Simulation summary

TlCu3SeS (C2/m); r²SCAN+SOC (remark: doubtful: it includes the strain energy of another functional's geometry); energy of mixing from TlCu3Se2 and TlCu3S2 in the C2/m structure 5.242 meV/atom